bare Ru(0001), HfCl4 adsorbed on a full inhibitor layer of pentanenitrile (bound by BuCN → C5H8N* + ½ H2; 2.5 per nm²), 1.57 nm² cell; r²SCAN+rVV10 (remark: the inhibitors move aside, over an unknown barrier); shortest Cl–Ru distance between the molecule and the surface (Cl in the molecule, Ru in the surface) 2.47 Å; d_min(Hf_molecule–N_inhibitor) 2.16 Å; vertical distance of the precursor's Hf above the undisturbed layer's highest heavy atom 0.2 Å; adsorbate net charge from Bader analysis -0.05 e